First-principles data

Cl6 Ga20 O34 Sr7 (No. 148) was studied in r²SCAN, where its ρ_calc equals 4.90 g/cm³, its energy relative to the most stable decomposition products equals 36 meV atom⁻¹ and its cohesive energy equals 4.90 eV per atom. A (110)-oriented surface of Ga1 Mn4 V3 (No. 229) was studied in GGA-PBEsol, where its surface energy γ equals 2.90 J/m2. Within r2SCAN+rVV10, Ca1 F5 Tl1 (No. 15) is found to have a volume of 17.0 A^3/atom. Within r²SCAN, Co7 Si1 (No. 42) is found to have a rigidity modulus of 49 GPa and a modulus of elasticity of 137 GPa. Within HSE, B2 Be2 O5 (No. 4) is found to have a calculated bandgap of 10.00 eV. Within r²SCAN, Nb2 O7 Sn1 (No. 8) is found to have a volume of 14.0 A^3/atom. Within r2SCAN+rVV10, Mg5 P2 Si1 (No. 14) is found to have a volume of 21.5 A^3/atom. O4 V3 (No. 43) was studied in r2SCANh, where its calculated bandgap equals 1.15 eV. Within r²SCAN, SrHfF6 (Fm-3m) is found to have a magnetic moment per atom of 0.00 μ_B/atom. The (21-30) surface of K3As (P63/mmc) was studied in r2SCAN+rVV10, where its surface energy γ equals 0.35 J/m2. Bi2 Ca5 Mn1 N2 (No. 123) was studied in r2SCAN+rVV10, where its magnetic moment per atom equals 0.00 μ_B/atom. Within diffusion Monte Carlo on cohesion (with LDA's fixed nodes), lithium nitride (Li3N) (No. 191) is found to have a DMC cohesive energy of 2.87 eV per atom.